hydrogen interstitial (H_i) in a-In-Ga-Zn-O with In:Ga:Zn = 3:1:2, 168-atom sample no. 2 / r²SCAN + transition-state theory (remark: a learned potential made the glass; not checked against measurements) / H/D isotope effect on diffusivity (DH/DD) at 100 °C: 1.3 / H/D isotope effect on diffusivity (DH/DD) at 200 °C: 1.2 / H/D isotope effect on diffusivity (DH/DD) at 300 °C: 1.2 / H/D isotope effect on diffusivity (DH/DD) at 400 °C: 1.3
hydrogen interstitial (H_i) in a-In-Ga-Zn-O with In:Ga:Zn = 1:3:2, 168-atom sample no. 7 / r²SCAN + transition-state theory (remark: a learned potential made the glass; not checked against measurements) / H/D isotope effect on diffusivity (DH/DD) at 100 °C: 1.1 / H/D isotope effect on diffusivity (DH/DD) at 200 °C: 1.3 / H/D isotope effect on diffusivity (DH/DD) at 300 °C: 1.3 / H/D isotope effect on diffusivity (DH/DD) at 400 °C: 1.4